First-principles data

formula, symmetry, system, theory, remark, result
alpha-quartz GeO2, -, "F_O–F_O pair, energetically preferred configuration in each charge state", DD-r2SCAN, the pair may not be bound; not checked against measurements, "relaxation volume (charge +2, Fermi level at the valence band top) -2.8 Å³; relaxation volume (charge +2, Fermi level at the conduction band bottom) 12.3 Å³; slope of the formation energy with tensile biaxial strain in the (001) plane (charge +2, Fermi level at the valence band top) 16 meV/%; slope of the formation energy with tensile strain under uniaxial stress along [100] (charge +2, Fermi level at the valence band top, minimum over orientations) -20 meV/%; slope of the formation energy with tensile strain under uniaxial stress along [100] (charge +2, Fermi level at the valence band top, maximum over orientations) 21 meV/%"
reaction Al(CH3CH(CH2)CH3)3Cl* + NiCl* → Al(CH3CH(CH2)CH3)2Cl* + Ni(CH3CH(CH2)CH3)Cl* on Al-terminated NiAl(100), -, -, rev-vdW-DF2, this method missed its lab check, activation barrier from the separately adsorbed reactants 0.74 eV
amorphous phase of In-Ga-Zn-O with 1:4:1 cation stoichiometry, -, "In atom (neighbours O at 2.03, 2.06, 2.08, 2.11 and 2.36 Å; nearest metal Ga at 3.05 Å), pristine structure from quench run 3", LAK ΔSCF on r2SCAN geometries, not checked against measurements; a learned potential made the glass, core-level In 3d binding-energy shift (relative to its element's mean in the defect-free film) -0.45 eV
GaN, -, "Rh_i, charge +2, spin 1/2, about Cs symmetry, nucleus: Ga with 4 N at 1.94 Å, 4.19 Å from the atom with the most spin", HSE06, the isotropic part lacks core polarization, principal ⁶⁹Ga hyperfine value (smallest in size) 136 MHz; principal ⁶⁹Ga hyperfine value (middle in size) 136 MHz; principal ⁶⁹Ga hyperfine value (largest in size) 175 MHz
"bare, unpassivated (100) TiN", -, "Cl atom (bonded to Ge, and to Ti of the surface; one of 4 alike) of intact adsorbed GeCl4, coverage 0.86 × 10¹⁴ cm⁻²", RPBE ΔSCF on r2SCAN+rVV10 geometries, "its lab check passed, but had no case like this; partly dissociated, with a bond stretched by over 18%", "core-level Cl 2p3/2 binding energy (from the Fermi level, calibrated to one measured line) 198.82 eV"
am-Ga2O3, -, "Ga atom (bonded to 4 O; 3.01 Å from the defect) at interstitial H (charge +1; as a hydroxyl; nearest metals Ga at 2.3 Å, Ga at 2.4 Å, Ga at 2.7 Å, Ga at 2.7 Å and Ga at 3.0 Å)", r2SCAN, such values missed their lab check; a learned potential made the glass, quadrupole coupling C_Q of ⁷¹Ga 12.2 MHz; field-gradient asymmetry η 0.77
NH3* + I* -> NH2* + HI* on W (110), -, -, r2SCAN+rVV10//rev-vdW-DF2, "the same calculation in rev-vdW-DF2 missed its lab check; a lower path, on which other bonds change too, may exist", activation barrier from the separately adsorbed reactants 2.30 eV
TS2 for the aqueous ClO⁻ oxidation of the Ge-Si bond in the GeH2(OH)-SiH3 cluster model of SiGe, -, "3 further explicit waters, etchant at 1 mol/L, multistep oxidation; at this point: Si-O forms, Ge-Si breaks and O-Cl breaks", ωB97M-V/SMD//B3LYP-D4, -, Ge-Si Wiberg bond order (bond to the leaving group) 0.94; intrinsic atomic orbital charge on the central Ge 0.61 e; intrinsic atomic orbital charge on the leaving Si 0.47 e
amorphous InGaZnO4 with a surface OH density of 6.9 nm⁻², -, "band of the O-H stretch of OH bonded to Ga (the lower in wavenumber of 2 such; one mode per cell) at the reacting site after the step O-GaMe2* + H2O → O-GaMe(OH)* + CH4 (earlier: GaMe3 binds at O-H and loses Me as CH4), cell covering 1.2 square nanometres", rev-vdW-DF2, "such values missed their lab check in r2SCAN+rVV10; one small patch, and a learned potential made the glass; the product may have lower forms", harmonic wavenumber 3590 cm-1
amorphous SiO2 with an areal fluorine density of 4.1 atoms/nm², -, "etch step (*O)2SiF2 + CF4(g) → (*O)SiF3 + *OCF3 (CF4 breaking the Si-O back bond; once the site has reacted with 1 HF), Si site with initial bond lengths Si-F 1.56, 1.57 Å and Si-O 1.60, 1.60 Å, breaking the 1.60 Å bond, 1.45 nm² cell", HSE06-D3(BJ)//r2SCAN+rVV10 with a CCSD(T) cluster correction, "r2SCAN+rVV10 missed its lab check on barriers; one patch of a glass that a learned potential made; one site of one small amorphous model; the surface is metastable, as it has a lower form", activation barrier (from the adsorbed state) 3.52 eV; transition-state energy (relative to the separated reactants) 3.33 eV; reverse barrier 3.55 eV; overall barrier (largest rise from any state to a later one) 3.52 eV
MgO, -, "Li_Mg–N_O pair, charge -1, spin 1/2, about C4v symmetry, nucleus: O with 6 Mg at 2.07 to 2.13 Å, 3.01 Å from the atom with the most spin, mean of 4 alike", HSE06, -, isotropic ¹⁷O hyperfine coupling a 1.75 MHz; axial ¹⁷O hyperfine coupling b (A∥ = a + 2b) -0.14 MHz; quadrupole coupling eQVzz/h of ¹⁷O 0.34 MHz; field-gradient asymmetry η 0.06; net spin on the atom (in its Voronoi cell) -0.002 electrons; net p spin on the atom (in its PAW sphere) -0.001 electrons
In-Zn-O in the amorphous phase (In:Zn at. ratio 1:5), -, "O atom (of a hydroxyl; neighbours Zn at 1.97 Å (which has 4 O), Zn at 2.13 Å (4 O), In at 2.30 Å (5 O); H at 1.006 Å; 1.01 Å from the defect) at interstitial H (charge -1; as a hydroxyl; nearest metals Zn at 2.3 Å, Zn at 2.3 Å, Zn at 2.5 Å, Zn at 2.5 Å and In at 2.6 Å)", HSE06 ΔSCF on r2SCAN geometries, "a learned potential made the glass; it may ionize in a larger cell; metals trap two of the electrons, and in HSE06 such forms are almost never as stable as charge +1; without the cell's charged background, about 0.2 eV higher per unit of positive charge", core-level O 1s binding-energy shift (relative to its element's mean in the defect-free film) 1.44 eV
Si0.5Ge0.5(100)-(2×1) slab whose dimer atoms each carry one H, -, "C atom (in C2H6In; bonded to 3 H and In; one of 2 alike) of the adsorbed product of the step Si-H* + InMe3 → Si-InMe2* + CH4, coverage 0.82 × 10¹⁴ cm⁻²", r2SCAN on r2SCAN+rVV10 geometries, one random arrangement of the alloy; the product may have lower forms, "Bader charge of C (ground state) -0.43 e; Bader charge of C (with the core hole, counting its charge) -1.18 e; adsorbate's gain of Bader electrons with the core hole (which overstates the charge transfer) 0.31"
gas-phase protolysis MnCp2 + HCl → MnCpCl + CpH, -, -, PW6B95-D3(BJ)//ωB97X-D3(BJ), the same calculation in ωB97M-V missed its lab check on activation energies; a ground state's spin is unsure; a lower saddle may exist, "activation enthalpy at 298 K (from separated reactants, sextet path) 5.3 kJ/mol"
hexagonal NbSi2, P6_222, "Au dissolved, element-rich limits at μ_i = μ_i(pure element) or where a vacancy formation energy reaches zero, other compounds neglected", RPBE on r2SCAN geometries, the same calculation in r2SCAN missed its lab check; this route is in doubt, "equilibrium activation energy of diffusion by Nb vacancies, from its most stable site (Nb-rich) 10.69 eV; equilibrium activation energy of diffusion by Nb vacancies, from its most stable site (Si-rich) 6.74 eV"
amorphous phase of In-Ga-Zn-O with 2:1:3 cation stoichiometry, -, "O atom (bonded to 2 In and 2 Zn; 3.70 Å from the defect) at an O vacancy (charge +2; the missing O was bonded to 3 In and 1 Zn; nearest metals Zn at 2.1 Å, In at 2.2 Å, In at 2.4 Å, In at 2.6 Å and In at 3.5 Å)", LAK on r2SCAN geometries, such values missed their lab check; a learned potential made the glass; includes a lasting rearrangement of the glass, quadrupole coupling C_Q of ¹⁷O -2.55 MHz
pristine (110) face of RuAl, -, "ordered monolayer of the phosphonic acid C4H11O3P (R-PO(OH)2 → RPO3* + H2, R = butyl), areal density 3.99 nm⁻², 1-molecule supercell", r2SCAN+rVV10 on rev-vdW-DF2 geometries, this kind of calculation missed its lab check; r2SCAN+rVV10's magnetism here may be an artefact; such changes were mostly too negative, change in work function on coating -1.33 eV
V_O+NH near the interface of amorphous HfO2 on amorphous In2O3, -, 2.4 angstroms inside the In2O3 (amorphous) from interface 1, r2SCAN, one site in one model; the passivant doesn't stay bonded at the defect; the defect moves or rebonds away from this site; this method missed its lab check, O-H bond length (charge state +6) 0.980 Å; harmonic O-H stretch wavenumber (charge state +6) 3465 cm-1; anharmonic O-H stretch wavenumber (charge state +6) 3216 cm-1; harmonic O-D stretch wavenumber (charge state +6) 2522 cm-1; anharmonic O-D stretch wavenumber (charge state +6) 2391 cm-1
bare rutile TiO2(110), -, "ligand transfer O* + PCl3 → O-PCl2* + Cl*, which hands Cl to a top Ti atom (originally bonded to 5 O), 1.15 nm² cell", transition-state theory on r2SCAN+rVV10, not checked against measurements; a higher saddle may lie on the way; a lower path may exist; a spin crossing wasn't calculated; its electronic state is in doubt; other bonds change too; sensitive to the slab's thickness; the saddle covers only a later part of the step, "log10 of the rate of crossing the barrier in s⁻¹ (from the gas at 1 Torr, per free site, 350 °C) 4.3"
hexagonal La2O3, P-3m1, "Ge_La, N↑ − N↓ equivalent to 1 μB at q = 0 and 0 μB at q = -1, higher-lying local minimum at q = 0", HISS, one charge is never the lowest (negative U); such values missed their lab check, "relaxation energy (charge 0, from the geometry of charge -1) 1.38 eV; Huang Rhys factor (charge 0, from the geometry of charge -1) 37; effective phonon energy (charge 0, along the 0/-1 configuration coordinate) 33 meV; relaxation energy (charge -1, from the geometry of charge 0) 1.45 eV; Huang Rhys factor (charge -1, from the geometry of charge 0) 40; effective phonon energy (charge -1, along the 0/-1 configuration coordinate) 33 meV"
Si_Hf at the (110) twin boundary in monoclinic HfO2, -, "substitution for Hf, distance to boundary plane 1.8 Å, q = 0, one solute atom every 1.15 nm²", r2SCAN, not checked against measurements, segregation energy from a substitutional site in bulk HfO2 (negative if bound) -0.38 eV
AlN, -, "Hf_Al–Mg_Al pair, charge +1, spin 1/2, about Cs symmetry, nucleus: Al with 4 N at 1.89 to 1.90 Å, 2.85 Å from the atom with the most spin", DD-PBE0 on HSE06 geometries, -, quadrupole coupling eQVzz/h of ²⁷Al 1.28 MHz; net spin on the atom (in its Voronoi cell) -0.005 electrons
interstitial fluorine in amorphous indium gallium zinc oxide (In:Ga:Zn = 5:1:3), -, "charge -1, as a fluoride ion, with F bonded to Ga at 2.10 Å, In at 2.33 Å, Zn at 2.35 Å, In at 2.48 Å", r2SCAN, a learned potential made the glass, "highest harmonic wavenumber of the defect's atoms, with the host held 351 cm-1; Bader charge of that F -0.82 e"
"H/Si(110) (1 ML, on-top sites)", -, "ordered monolayer of the alkyne C8H6 (Si-H* + R-C≡CH → Si-CH=CHR*, R = phenyl), areal density 4.79 nm⁻², 2-molecule supercell", optB88-vdW on rev-vdW-DF2 geometries, this kind of calculation missed its lab check; such changes were mostly too negative, "change in work function on coating (the step in the vacuum level, with no band bending) -0.96 eV"